α-cristobalite SiO$_{2}$(101) surface with 4.9 single silanol groups per nm², band of the O-H stretch of OH bonded to Hf (the 2nd highest in wavenumber of 3 such; one mode per cell) at the reacting site after the step O-Hf(C5H5)(OH)2* + H2O → O-Hf(OH)3* + CpH (earlier: HfCp(NMe2)3 binds at O-H and loses NMe2 as HNMe2, then H2O replaces the grafted group's NMe2 with OH, releasing HNMe2 (twice)), cell covering 1.6 square nanometres by rev-vdW-DF2 (remark: not checked against measurements; the product may have lower forms) => infrared intensity (per cell, field normal to the surface) 13 km/mol
clean Ru(0001), band of the symmetric Ru-Si stretch of SiH bonded to three Ru (mixed with the wag of H bonded to Ru and Si; one mode per cell) at the reacting site before the step Cl* + SiH3* → SiH3Cl (earlier: SiH3Cl dissociates at its bond to Cl), cell covering 1.0 square nanometres by GGA-PBEsol (remark: not checked against measurements) => infrared intensity (per cell, field normal to the surface) 1.9 km/mol
clean Mo(110), band of the in-plane vibration of H bonded to three Mo (mixed with the up-and-down vibration of H bonded to three Mo; the 2nd highest in wavenumber of 3 such; one mode per cell) at the reacting site after the step SiH3* → SiH2* + H* (earlier: SiH4 dissociates at its bond to H), cell covering 1.1 square nanometres by GGA-PBEsol (remark: not checked against measurements; the product may have lower forms) => infrared intensity (per cell, field normal to the surface) 0.0 km/mol
surface-hydroxylated α-Al$_{2}$O$_{3}$(0001) with bridge-bonded OH at an areal density of 15.3 nm⁻², band of the Hf-O stretch of OH bonded to Hf (mixed with the symmetric Al-O stretch of OH bonded to two Al and Hf; one mode per cell) at the reacting site after the step O-HfCl3* + H2O → O-HfCl2(OH)* + HCl (earlier: HfCl4 binds at O-H and loses Cl as HCl), cell covering 1.4 square nanometres by rev-vdW-DF2 (remark: not checked against measurements; the product may have lower forms; less sure, as it couples to atoms that were held) => infrared intensity (per cell, field normal to the surface) 17 km/mol
fully passivated Si(100)-2×1 with one NH$_{2}$ on each dimer atom along one side of the row and one H on each along the other, band of the bend of SiH bonded to three Si (4 modes per cell) at the reacting site after the step N-H* + MoO2Cl2 → N-MoO2Cl* + HCl, cell covering 1.2 square nanometres by GGA-PBEsol (remark: not checked against measurements; the product may have lower forms) => infrared intensity (per cell, field normal to the surface) 1.8 km/mol
amorphous InGaZnO4 with 6.9 OH per nm², band of the C-C stretch of CH3 bonded to C (mixed with the rock of CH3 bonded to C; the 2nd highest in wavenumber of 4 such; one mode per cell) at the reacting site before the step O-SiH2(NHtBu)* + H2O → O-SiH2(OH)* + tBuNH2 (earlier: SiH2(NHtBu)2 binds at O-H and loses NHtBu as tBuNH2), 1.2 nm² cell by r²SCAN+rVV10 (remark: not checked against measurements; one small patch, and a learned potential made the glass) => infrared intensity (per cell, field normal to the surface) 0.1 km/mol
hydroxylated tetragonal SrTiO3(001), SrO-ended, with 3.3 OH that bridge two Sr and 3.3 lattice OH per nm², band of the Ti-O stretch of OH bonded to two Sr and Ti (mixed with the symmetric Sr-O stretch of OH bonded to two Sr and Ti; skeletal bend at OH bonded to two Sr and Ti; 3 modes per cell), cell covering 1.2 square nanometres by rev-vdW-DF2 (remark: not checked against measurements; the real surface's full reconstruction is left out; less sure, as it couples to atoms that were held) => infrared intensity (per cell, field normal to the surface) 1.8 km/mol
Ir(111), with a quarter layer of O in fcc hollows (2×2), band of the C-C stretch of CH bonded to two C and Ru (mixed with the bend of CH bonded to two C and Ru; the higher in wavenumber of 2 such; 2 modes per cell) at the reacting site after the step RuCp2 → Ru(C5H5)* + C5H5*, 1.0 nm² cell by GGA-PBEsol (remark: not checked against measurements; the product may have lower forms) => infrared intensity (per cell, field normal to the surface) 0.3 km/mol